| formula | space group | system | theory | remark | result |
|---|---|---|---|---|---|
| orthorhombic Ag2LaSi2 | No. 69 | - | LDA | - | density of states within about 0.4 eV of the Fermi level 0.265 states/eV per atom |
| tetragonal BiOPSr4 | No. 107 | - | mBJ | doubtful | hole mass (harmonic mean over directions) 0.440 m_e |
| cubic Ni4SnZr | No. 216 | - | LDA | - | density of states within about 0.2 eV of the Fermi level 0.933 states/eV per atom |
| monoclinic AsLa4PSb2 | No. 10 | - | r²SCAN+D3(BJ)-ATM+SOC | doubtful: it includes the strain energy of another functional's geometry | formation energy -1.66 eV/atom |
| MgPb2S2Se | I4/mmm | at 2 GPa | HSE06 | - | computed smallest direct gap 1.606 eV |
| monoclinic C2CdN2Se2 | No. 15 | - | r2SCAN | - | mean distance from the Cd site to its 4 nearest neighbours 2.495 Å |
| AgPbF6 | P-1 | - | PBEsol | - | density 5.207 g/cm³; mean distance to the nearest neighbour 2.066 Å; lattice constant c 5.830 Å; mean distance from the Pb site to its 6 nearest neighbours 2.103 Å |
| tetragonal CoNPdPt2 | No. 123 | - | HSE06 | - | net magnetic moment 0.62 μB/atom |
| orthorhombic AlCuMg | No. 74 | P = 10 GPa | PBEsol | without LO-TO splitting | highest zone-center phonon frequency 507 cm-1 |
| RbCdAlBr6 | P312 | - | r2SCAN | - | volume 34.9 Å³/atom |
| rhombohedral Ga4P4SZn | No. 160 | - | PBEsol | - | hole mass (harmonic mean over directions) 0.252 m_e; shear modulus (Hill average) 49.01 GPa; Young's modulus (Hill average) 122.9 GPa; elastic constant C11 158.3 GPa; elastic constant C12 50.34 GPa |
| δ-tungsten mononitride | No. 187 | - | PBEsol | - | elastic constant C33 747.4 GPa; elastic constant C44 121.5 GPa; Poisson's ratio (Hill average) 0.312; longitudinal speed of sound in a polycrystal 6.287 km/s; transverse speed of sound in a polycrystal 3.288 km/s; elastic Debye temperature 507.0 K |
| tetragonal Fe3GeRh4 | No. 123 | P = 8 GPa | r2SCAN | - | lowest optical phonon at the zone centre (negative if imaginary) 103.0 cm⁻¹ |
| orthorhombic Cu2GeHgSe2Te2 | No. 42 | ε_biax = +1.6% in the (010) plane | PBEsol | - | density of states within about 0.2 eV of the Fermi level 0.121 states/eV per atom; energy relative to the unstrained cell 4.039 meV/atom; mean in-plane stress, positive in tension 1.556 GPa |
| orthorhombic AsIn2P | No. 26 | - | PBEsol+D3(BJ) | - | volume 25.9 Å³/atom |
| tetragonal BaN2Nb2O4Pb | No. 107 | - | RPA@r²SCAN | doubtful: the cell and its end members may not have kept one structure | energy of mixing from PbNbNO2 and BaNbNO2 in the I4cm structure 0.494 meV/atom |
| Pb2MgI6 | P-31m | - | rVV10 | - | elastic constant C13 10.62 GPa; elastic constant C33 23.05 GPa; elastic constant C44 5.87 GPa; Poisson's ratio (Hill average) 0.312 |
| triclinic Br2Cl4InLiRb2 | No. 2 | - | r²SCAN+D4 | - | mean electron effective mass 0.69 m_e |
| tetragonal PtY2Zn | No. 123 | - | r2SCAN | - | density 8.339 g/cm³; mean distance to the nearest neighbour 3.031 Å; lattice constant a 3.529 Å; lattice constant c 7.007 Å; mean distance from the Pt site to its 8 nearest neighbours 3.013 Å |
| Ca2HgF6 | Immm | -1.2% biaxial strain in the (001) plane | PBEsol | - | static dielectric constant 8.9 |
| monoclinic SiSe2 (silicon diselenide) | No. 9 | - | PET-OMAD-S (machine-learned potential) | - | bulk modulus 19 GPa |
| IrBiTe | P213 | - | r2SCAN | without LO-TO splitting | highest zone-center phonon frequency 182 cm-1 |
| AcSCl | F-43m | +1% biaxial strain in the (111) plane, other dimensions held | BEEF-vdW | - | lowest optical phonon at the zone centre (negative if imaginary) 135.1 cm⁻¹ |
| trigonal AlCNbTi | No. 164 | - | r²SCAN+SOC | - | density of states within about 0.2 eV of the Fermi level 0.287 states/eV per atom |
| In2Ga3Sb5 | I-4m2 | - | PBEsol | - | lowest optical phonon at the zone centre (negative if imaginary) 32.86 cm⁻¹ |
| rhombohedral AsBaISr | No. 160 | - | PBEsol | - | formation energy -1.54 eV/atom |
| Rh3Pt3Au2Zn4 | I4/mmm | -0.8% uniaxial strain along [001] | r2SCAN | without LO-TO splitting | highest zone-center phonon frequency 240 cm-1 |
| hexagonal CuZn3 | No. 194 | - | LDA | - | density of states within about 0.2 eV of the Fermi level 0.238 states/eV per atom |
| Hg3NI3 | Pm | - | r²SCAN+rVV10 | - | formation energy -0.07 eV/atom |
| tetragonal Al2CuLiS4 | No. 82 | constrained to the LiCuAl2Se4 lattice | evGW@r²SCAN | - | computed smallest direct gap 3.498 eV |
| Ru2CuNi | P4mm | on the lattice of Ru2PtNi | PBEsol | - | density of states within about 0.2 eV of the Fermi level 1.147 states/eV per atom; mean Fermi velocity 3.307 10⁵ m/s; Drude plasma energy (mean over directions) 5.732 eV; Drude plasma energy (in the basal plane) 6.237 eV; Drude plasma energy (along c) 4.556 eV; resistivity times mean free path, ρλ (mean over directions) 6.407 10⁻¹⁶ Ω m² |
| triclinic Br3INb2O2 | No. 1 | [010] axis strained by +3%, remaining dimensions unchanged | HISS | - | computed band gap 2.08 eV |